Computed values

compound	space group	system	functional	remark	result
quartz (silicon(IV) oxide)	No. 154	gold replacing silicon (Au_Si), total magnetic moment 0 μB for q = -1 and 1 μB for q = -2	DFT (r2SCAN)	-	mass-weighted displacement ΔQ between the charge states (-1/-2) 17.25 amu^½ Å; largest displacement of an atom between the charge states (-1/-2) 1.53 Å
4H-carborundum	-	cobalt replacing silicon (Co_Si), hexagonal Si site, spin moment 4 μB in charge state -1 and 3 μB in charge state -2	DFT (r2SCAN)	the spin is unsure	mass-weighted displacement ΔQ between the charge states (-1/-2) 0.44 amu^½ Å; largest displacement of an atom between the charge states (-1/-2) 0.03 Å
wurtzite gallium mononitride	No. 186	cobalt replacing gallium (Co_Ga), total magnetic moment 4 μB for q = 0 and 3 μB for q = -1	hybrid DFT (HSE06)	-	mass-weighted displacement ΔQ between the charge states (0/-1) 0.88 amu^½ Å; largest displacement of an atom between the charge states (0/-1) 0.08 Å
diamond cubic elemental silicon	-	gold on a lattice site (Au_Si), total magnetic moment 2 μB for q = +1 and 1 μB for q = 0	hybrid DFT (HSE06)	the spin is unsure	mass-weighted displacement ΔQ between the charge states (+1/0) 2.03 amu^½ Å; largest displacement of an atom between the charge states (+1/0) 0.11 Å
near-interface O vacancy in Al2O3/Al0.25Ga0.75N(0001)	-	interface 2 between Al0.25Ga0.75N (N face, (000-1)) and amorphous Al2O3, 2.9 Å into the Al2O3, 3 Al nearest neighbours	hybrid DFT (HSE06)	one site in one model; a metastable level; includes a wider rearrangement of the stack; a lower structure may be missing; this method missed its lab check; includes rebonding	mass-weighted displacement ΔQ between the charge states (+2/+1) 17.0 amu^½ Å
wurtzite AlN	P63mc	N on Al's site, net spin 0 μB at charge +2 and 1 μB at charge +1	DD-r2SCAN	-	mass-weighted displacement ΔQ between the charge states (+2/+1) 3.59 amu^½ Å; largest displacement of an atom between the charge states (+2/+1) 0.55 Å
baddeleyite-type hafnium(IV) oxide	-	rhodium replacing hafnium (Rh_Hf), μ_tot(q = -2) = 1 μB, μ_tot(q = -3) = 0 μB, q = -2 in a metastable atomic configuration	DFT (r2SCAN)	-	mass-weighted displacement ΔQ between the charge states (-2/-3) 2.75 amu^½ Å; largest displacement of an atom between the charge states (-2/-3) 0.22 Å
zinc-blende SiGe	No. 216	palladium replacing silicon (Pd_Si), ordered alloy, total magnetic moment 1 μB for q = +1 and 0 μB for q = 0	DFT (r2SCAN)	the same atoms are lower as another defect; the spin is unsure	mass-weighted displacement ΔQ between the charge states (+1/0) 3.62 amu^½ Å; largest displacement of an atom between the charge states (+1/0) 0.15 Å
an O vacancy near the interface of SiO2 on Si(110)	-	0.6 Å into the amorphous SiO2 from interface 2, at a site bonded to 2 Si	hybrid DFT (HSE06)	one site in one model; one charge is only metastable; not converged with the cell's size; this method missed its lab check; includes rebonding	mass-weighted displacement ΔQ between the charge states (+2/0) 15.1 amu^½ Å
β-trisilicon tetranitride	-	rhenium replacing silicon (Re_Si), total magnetic moment 2 μB for q = -5 and 1 μB for q = -6	hybrid DFT (HSE06)	an unsure charge correction	mass-weighted displacement ΔQ between the charge states (-5/-6) 1.54 amu^½ Å; largest displacement of an atom between the charge states (-5/-6) 0.09 Å
interstitial O near the a-HfO2/a-InGaZn4O7 interface	-	a-HfO2 side, 4.3 Å from interface 1, nearest neighbors 2 Hf and 1 O (q = +2), 3 Hf (q = -2)	hybrid DFT (HSE06)	one site in one model; the glass itself may hold the carrier; not converged with the cell's size; this method missed its lab check; includes rebonding	mass-weighted displacement ΔQ between the charge states (+2/+1) 32.2 amu^½ Å
monoclinic zirconium(IV) oxide	-	chromium replacing zirconium (Cr_Zr), total magnetic moment 3 μB for q = -1 and 4 μB for q = -2	DD-r2SCAN	-	mass-weighted displacement ΔQ between the charge states (-1/-2) 5.99 amu^½ Å; largest displacement of an atom between the charge states (-1/-2) 0.67 Å